HfNb2CN2 in P3m1
functional: MACE-MPA-0 (machine-learned potential)
Hill shear modulus: 125.4 GPa
E_Hill: 331.7 GPa
elastic stiffness coefficient c11: 465.2 GPa
elastic stiffness coefficient c12: 214.6 GPa
elastic stiffness coefficient c13: 249.9 GPa
elastic stiffness coefficient c33: 439.8 GPa

Hf3Si3N8 in R3
functional: PET-OMAD-S (machine-learned potential)
Hill shear modulus: 73.19 GPa
E_Hill: 190.3 GPa
elastic stiffness coefficient c11: 225.6 GPa
elastic stiffness coefficient c12: 112.2 GPa
elastic stiffness coefficient c13: 99.93 GPa
elastic stiffness coefficient c33: 377.6 GPa